Ru2Al3 in I4/mmm, N at a vacancy of Ru near Ru on Al's site, replacing one 2a Al atom by PBEsol (remark: not checked against measurements) -> formation energy relative to that of off-center N on Al's site, at the 2a Al site -0.16 eV